Calculated properties

According to SevenNet-l3i5+D3(BJ) (machine-learned potential), Zn2BeF6 [No. 21] has a V/N of 18.7 Å^3/atom.
According to DFT (PBEsol), a thin film exposing the (010) face of ordered CaSn0.5Ge0.5 (~9 Å thick, indexed on the ordered crystal's axes, outermost Ca replaced by Li) has a calculated band gap Eg of 0.00 eV.